DFT results

bare Ta(110), surface Ta atom (bonded to 10 Ta, and to B of the adsorbate; level with the adsorbate-free surface's top heavy atom) beside the adsorbed product of the step BCl3 → BCl2* + Cl*, coverage 0.81 per nm² by RPBE ΔSCF on r2SCAN+rVV10 geometries (remark: its lab check passed, but had no case like this; the product may have lower forms) → Ta 4f7/2 core-level binding energy (CLBE, Fermi-level reference, aligned to one measured peak) 21.93 eV, Ta 4f7/2 CLS relative to the substrate component 0.36 eV